Calculations on the etch step (*Si)2SiF2 + H2O(g) → (*Si)SiF2(OH) + *SiH (H2O breaking the Si-Si back bond; once the site has reacted with 1 F2) on F-terminated Si(111) (one F per surface Si atom) (1.15 nm² cell) with HSE06-D3(BJ)//r²SCAN+rVV10 (remark: an adsorbed atom starts beneath the surface; its k-points omit Γ, so the gap may be too wide; other bonds change too) yield a calculated gap between the highest occupied and lowest unoccupied levels of the thin slab with adsorbed products, including surface states of 1.92 eV. With r²SCAN+rVV10, we obtain for the reaction O-H* + BMe3 → O-BMe2* + CH4 (first ligand exchange) on α-cristobalite SiO2(101) with a single-silanol density of 4.9 nm⁻² (1.63 nm² cell) a calculated band gap of the thin slab before the reaction step (surface states included) of 6.71 eV, a calculated E_gap (thin slab, incl. surface states, TS) of 6.01 eV and a calculated thin-slab band gap including surface states after the reaction and removal of any gaseous product of 5.98 eV.